* zinc-blende SiC (3C, F-43m) containing 4.5×10²⁰ As atoms/cm³ in place of 0.926% of the Si atoms, ordered neutral dopants, r2SCAN lattice parameters of the pristine host, site symmetry -43m: DFT-r2SCAN (remark: not checked against measurements) average distance from As to its nearest neighbors 1.930 Å, off-site displacement of the arsenic atom 0.00 Å, average first-shell distance around the replaced atom in the undoped lattice 1.887 Å
* Ge:As (Fd-3m, 3.12 at.% substitutional, N_As = 1.4×10²¹ cm⁻³), ordered neutral dopants, r2SCAN lattice parameters of the pristine host, site symmetry -43m: DFT-r2SCAN (remark: not checked against measurements) average distance from As to its nearest neighbors 2.506 Å, off-site displacement of the arsenic atom 0.00 Å, average first-shell distance around the replaced atom in the undoped lattice 2.458 Å